Calculated properties

Formula; Space group; Case; Functional; Remark; Ionization potential [eV]
Mg2VI6; C2/m; sheet, 1 layer; DFT-LDA; -; 4.54
HgZn₂Te₃(010) slab; Cc, no. 9; 19.8 Å thick layer; HSEsol; -; 5.55
Ba₂PdPH(010) slab; P2₁/m, no. 11; 4.4 Å thick layer; r²SCAN; -; 2.76
Y₂Cu₂GeSn(112̄0) slab; P3m1, no. 156; 4.4 Å thick layer; HSE; -; 3.54
Ga₄N₂PAs(010) slab; Cm, no. 8; 8.8 Å thick layer; r2SCAN+D4; -; 5.05
InAlNSb; P3m1; (11-20) surface, 3.9 Å film; r²SCAN; -; 5.34
InGaPSb(112̄0) slab; P3m1, no. 156; 4.2 Å thick layer; PBEsol+D3(BJ); -; 5.27
LaZnPO(101) slab; P4/nmm, no. 129; 10.9 Å thick layer; HSE; -; 3.11
Pb2Sn2S3Se; P4mm; (110) surface, 14.7 Å film; r²SCAN; -; 4.08
YZnPS; -; sheet; r²SCAN; -; 6.46
Fr2RbLuF6; Fm-3m; (110) surface, 13.6 Å film; GGA-PBEsol; -; 6.33
CaSn₂Te₃; -; thin film exposing the (001) face, t_film ≈ 13 Å, surface ∥ parent {110}_cubic, outermost Te → Se; DFT-LDA; -; 5.36
BaCaPb(101) slab; P4/nmm, no. 129; 17.8 Å thick layer; r2SCAN+rVV10; -; 3.85
Sc₂Te₃(001) slab; Fddd, no. 70; 6.1 Å thick layer; HSE; -; 5.27
In₄P₃As(112̄0) slab; P3m1, no. 156; 4.2 Å thick layer; r²SCAN; -; 5.74
YAgS₂(100) slab; C2, no. 5; 10.0 Å thick layer; r2SCAN+D3(BJ)-ATM; -; 6.26
rutile GeO₂(100) slab; P4₂/mnm, no. 136; 4.4 Å thick layer; r²SCAN; -; 9.02
ScInSnF₆; P3, no. 143; two-dimensional crystal, number of layers: 1; HSE12s; doubtful; 8.14
Fe₅O₈; -; thin film exposing the (110) face, ca. 10 Å thick, outermost oxygen exchanged for selenium; HSE; -; 6.19
TlGeI₃(010) slab; Pnma, no. 62; 4.3 Å thick layer; GGA-PBEsol; -; 5.84
Na₆AsBi(112̄0) slab; P6̄m2, no. 187; 10.5 Å thick layer; optPBE-vdW; -; 3.50
SrBeAsH; P3m1; (11-20) surface, 7.9 Å film; MS-B86bl; -; 4.09
Bi4SeTe5; C2/m; (010) surface, 4.3 Å film; DFT-LDA; -; 5.02
La₂CoAlO₆(112̄0) slab; R3̄, no. 148; 8.0 Å thick layer; HISS; -; 7.55